DFT results

[ωB97M-V/C-PCM//B3LYP-D4] oxidation of the Si–Ge bond in the SiGe cluster model Si(GeH3)(OH)2-GeH3 by H2O2 in aqueous solution, microsolvated by 2 additional H2O, c(etchant) = 1 mol/L, oxidation in multiple steps (remark: this method missed its lab check): G(reactant complex) − G(separated reactants) at 25 °C = 18.0 kJ mol⁻¹, Gibbs free energy of the first transition state (Si-O bond formation and 2 H transfers) relative to the separated reactants at 25 °C = 100.7 kJ mol⁻¹, ΔG of the adduct intermediate with respect to the separate reactants at 25 °C = 68.6 kJ mol⁻¹, Gibbs free energy of TS2 (Ge–O bond formation, Si–Ge and O–O bond cleavage, H transfer) relative to the separated reactants at 25 °C = 83.6 kJ mol⁻¹, Gibbs energy ΔG of the post-reactive complex relative to the reactants at infinite separation (25 °C) = -459.0 kJ mol⁻¹
[LC-ωPBE-D3(BJ)/SMD//B3LYP-D4] the aqueous cleavage of the Ge-O bond of GeH2(GeH3)-OH (a cluster model of germanium) by OH⁻, 3 further explicit waters, etchant at 1 mol/L, associative path (remark: this method missed its lab check): G(reactant complex) − G(separated reactants) at 25 °C = 18.4 kJ mol⁻¹, Gibbs energy of activation for TS1 measured from the separated reactants (Ge-O formation and H transfer, 25 °C) = 44.0 kJ mol⁻¹, ΔG of the adduct intermediate with respect to the separate reactants at 25 °C = 38.7 kJ mol⁻¹, Gibbs free energy ΔG at 25 °C of the second transition state, in which the Ge–O bond breaks and H is transferred, referenced to infinitely separated reactants = 45.2 kJ mol⁻¹, Gibbs energy ΔG of the post-reactive complex relative to the reactants at infinite separation (25 °C) = 18.4 kJ mol⁻¹
[ωB97M-V/SMD//B3LYP-D4] H2F3⁻ attack on Si(OH)2F-OH in aqueous solution with Si–O bond cleavage, 3 added explicit waters, c(etchant) = 1 mol/L, along the associative path (remark: this method missed its lab check): G(reactant complex) − G(separated reactants) at 25 °C = 2.0 kJ mol⁻¹, relative Gibbs energy of TS1 (Si-F formation, 25 °C, separated reactants taken as zero) = 28.9 kJ mol⁻¹, G(first intermediate, adduct) − G(separated reactants) at 25 °C = 2.9 kJ mol⁻¹, ΔG‡ of TS2 (3 H transfers) measured from the separated reactants at 25 °C = 23.4 kJ mol⁻¹, G(INT2, adduct) − G(separated reactants) at 25 °C = 7.2 kJ mol⁻¹, Gibbs free energy of TS3 (Si-O bond cleavage) relative to the separated reactants at 25 °C = 13.8 kJ mol⁻¹
[PBE0-D3(BJ)/SMD//B3LYP-D4] aqueous cleavage of the Si-Si bond of SiH(OSiH3)2-SiH3 (a cluster model of silicon's native oxide) by HF2⁻ with NH4⁺, 3 additional explicit water molecules, 1 M preassociated etchant, associative pathway (remark: this method missed its lab check): G(reactant complex) − G(separated reactants) at 25 °C = 34.0 kJ mol⁻¹, Gibbs free energy of the first transition state (Si-F bond formation and 2 H transfers) relative to the separated reactants at 25 °C = 56.6 kJ mol⁻¹, ΔG of the adduct intermediate with respect to the separate reactants at 25 °C = 36.1 kJ mol⁻¹, free energy of the second transition state (Si–Si bond breaking, 2 hydrogen transfers) with respect to the isolated reactants at 25 °C = 78.8 kJ mol⁻¹, Gibbs energy ΔG of the post-reactive complex relative to the reactants at infinite separation (25 °C) = -88.3 kJ mol⁻¹
[r2SCAN-D4/SMD//B3LYP-D4] bond-breaking attack by aqueous HF, with H3PO4 present, on the Si–O bond of the low-k SiOCH model cluster Si(CH3)2(OH)–OSiH3, 3 additional explicit water molecules, 1 M preassociated etchant, associative pathway (remark: this method missed its lab check): G(reactant complex) − G(separated reactants) at 25 °C = 8.2 kJ mol⁻¹, Gibbs free energy of the first transition state (Si-F bond formation and 2 H transfers) relative to the separated reactants at 25 °C = 62.8 kJ mol⁻¹, ΔG of the adduct intermediate with respect to the separate reactants at 25 °C = 51.1 kJ mol⁻¹, Gibbs free energy ΔG at 25 °C of the second transition state, involving cleavage of the Si–O bond and 2 hydrogen transfers, referenced to infinitely separated reactants = 59.5 kJ mol⁻¹, Gibbs energy ΔG of the post-reactive complex relative to the reactants at infinite separation (25 °C) = 0.4 kJ mol⁻¹
[PBE0-D3(BJ)/SMD//B3LYP-D4] the aqueous cleavage of the Ge-Si bond of Ge(OH)F2-SiH3 (a cluster model of SiGe) by HF2⁻, 3 further explicit waters, etchant at 1 mol/L, associative path (remark: this method missed its lab check): G(reactant complex) − G(separated reactants) at 25 °C = 22.2 kJ mol⁻¹, G(first intermediate, adduct) − G(separated reactants) at 25 °C = 3.0 kJ mol⁻¹, G(INT2, adduct) − G(separated reactants) at 25 °C = 44.9 kJ mol⁻¹, G_rel of the 3rd TS (Ge–Si bond scission with H transfer, T = 25 °C, zero at isolated reactants) = 146.7 kJ mol⁻¹, Gibbs energy ΔG of the post-reactive complex relative to the reactants at infinite separation (25 °C) = -10.5 kJ mol⁻¹
[ωB97M-V/SMD//B3LYP-D4] aqueous cleavage of the Si-O bond of Si(OH)3-OB(OH)3⁻ (a cluster model of borosilicate glass) by HF with HCl, 3 additional explicit water molecules, 1 M preassociated etchant, associative pathway (remark: this method missed its lab check): G(reactant complex) − G(separated reactants) at 25 °C = -30.2 kJ mol⁻¹, relative Gibbs energy of TS1 (Si-F formation, 25 °C, separated reactants taken as zero) = 10.0 kJ mol⁻¹, G(first intermediate, adduct) − G(separated reactants) at 25 °C = -6.6 kJ mol⁻¹, G(INT2, adduct) − G(separated reactants) at 25 °C = -23.7 kJ mol⁻¹, G(TS3, H transfer) − G(isolated reactants) at 25 °C = 1.9 kJ mol⁻¹, relative free energy ΔG of the adduct INT3 at 25 °C with the separated reactants as reference = -10.2 kJ mol⁻¹
[LC-ωPBE-D3(BJ)/SMD//B3LYP-D4] the aqueous cleavage of the Ge-Si bond of Ge(SiH3)(OH)2-SiH3 (a cluster model of SiGe) by OH⁻, 6 further explicit waters, etchant at 1 mol/L, associative path (remark: this method missed its lab check): G(reactant complex) − G(separated reactants) at 25 °C = 3.6 kJ mol⁻¹, Gibbs free energy of the first transition state (Ge-O bond formation and 2 H transfers) relative to the separated reactants at 25 °C = 30.2 kJ mol⁻¹, G(first intermediate, adduct) − G(separated reactants) at 25 °C = 23.2 kJ mol⁻¹, Gibbs free energy of TS2 (Ge–Si bond cleavage) relative to the separated reactants at 25 °C = 85.4 kJ mol⁻¹, ΔG(IM2) relative to isolated reactants (bond cleaved, new group on central atom, T = 25 °C) = 75.5 kJ mol⁻¹, G(TS3, H transfer) − G(isolated reactants) at 25 °C = 80.2 kJ mol⁻¹
[ωB97M-V/SMD//B3LYP-D4] Ti(OH)3-NHTi(OH)3 + HF2⁻ reaction in water (Ti–N cleavage, cluster model of an oxidized Ti nitride surface), 3 additional explicit water molecules, 1 M etchant, pathway in which the metal first binds the incoming group (remark: this method missed its lab check; includes the metal's uptake of water; the metal may hold too few waters; forms with a further bridge, which can be much lower, were left out): G(reactant complex) − G(separated reactants) at 25 °C = -26.4 kJ mol⁻¹, relative Gibbs energy of TS1 (Ti-F formation, 25 °C, separated reactants taken as zero) = -23.9 kJ mol⁻¹, ΔG for forming the first intermediate, with the bond unbroken and a new non-water ligand on the metal, from the separate reactants at 25 °C = -59.2 kJ mol⁻¹, G_rel(TS2) at 25 °C (Ti–F bond making, isolated reactants = 0) = -41.9 kJ mol⁻¹, Gibbs free energy of TS3 (Ti-N bond cleavage) relative to the separated reactants at 25 °C = -73.2 kJ mol⁻¹
[LC-ωPBE-D3(BJ)/SMD//B3LYP-D4] aqueous-phase oxidation of the Ge-Ge bond of GeH2(OH)-GeH3 (Ge cluster model) by H2O2 + F⁻, 3 extra explicit H2O, preassociated etchant at 1 mol/L, concerted oxidation (remark: this method missed its lab check): G(reactant complex) − G(separated reactants) at 25 °C = 9.7 kJ mol⁻¹, Gibbs energy of the transition state relative to the separated reactants (2 Ge-O bonds form, Ge-Ge breaks, O-O breaks and H transfer, 25 °C) = 156.3 kJ mol⁻¹, Gibbs energy ΔG of the post-reactive complex relative to the reactants at infinite separation (25 °C) = -350.5 kJ mol⁻¹
[ωB97M-V/C-PCM//B3LYP-D4] Si-H cleavage by NH2O⁻(aq) in Si(SiH3)F2-H (cluster model for Si), 3 added explicit waters, c(etchant) = 1 mol/L, along the associative path (remark: this method missed its lab check): G(reactant complex) − G(separated reactants) at 25 °C = 21.8 kJ mol⁻¹, G(first intermediate, adduct) − G(separated reactants) at 25 °C = -65.4 kJ mol⁻¹, G_rel of the second TS (H transfer and Si–O bond formation, 25 °C, zero at the isolated reactants) = -24.1 kJ mol⁻¹, G(INT2, adduct) − G(separated reactants) at 25 °C = -45.5 kJ mol⁻¹, Gibbs free energy of TS3 relative to separated reactants (Si–H cleavage and H transfer, 25 °C) = -18.0 kJ mol⁻¹, Gibbs energy ΔG of the post-reactive complex relative to the reactants at infinite separation (25 °C) = -154.4 kJ mol⁻¹
[LC-ωPBE-D3(BJ)/SMD//B3LYP-D4] HF2⁻ attack on Si(OH)3-OH in aqueous solution with Si–O bond cleavage, 6 added explicit waters, c(etchant) = 1 mol/L, along the associative path (remark: this method missed its lab check): G(reactant complex) − G(separated reactants) at 25 °C = 17.3 kJ mol⁻¹, relative Gibbs energy of TS1 (Si-F formation, 25 °C, separated reactants taken as zero) = 54.0 kJ mol⁻¹, G(first intermediate, adduct) − G(separated reactants) at 25 °C = 41.2 kJ mol⁻¹, G(INT2, adduct) − G(separated reactants) at 25 °C = 27.4 kJ mol⁻¹, Gibbs free energy of TS3 (Si-O bond cleavage) relative to the separated reactants at 25 °C = 35.9 kJ mol⁻¹, Gibbs energy ΔG of the post-reactive complex relative to the reactants at infinite separation (25 °C) = 1.4 kJ mol⁻¹